Calculated properties

Calculations on FeCu4S4 in I-42m (+3% uniaxial strain along [001]) with r2SCAN yield an average lateral strain of -1.085 %.